| crystal | case | functional | remark | result |
|---|---|---|---|---|
| N2H4* + I* → NH2NH* + HI* on TiN(100) (N/Ti termination) | - | harmonic transition-state theory on optB88-vdW//rev-vdW-DF2 | the same calculation in rev-vdW-DF2 missed its lab check on barriers | lg(k_rev/s⁻¹) at 300 °C, site-normalised, unit coverages 13.0 |
| α-cristobalite SiO2(101) with 4.9 Si-H per nm² | etch step (*O)3SiH + HF(g) + NH3(g) → (*O)2SiHF + *OH + NH3(g) (HF breaking the Si-O back bond, with NH3 as the proton's relay), 1.63 nm² cell | RPBE//r2SCAN+rVV10 | not checked against measurements; a better way to the gas may need less | desorption energy of the gas-phase product 0.24 eV |